Calculated properties

Formula; Symmetry; Theory; Computed band gap [eV]
Cr2O4(OH)·H2O; P1; HSE; 2.6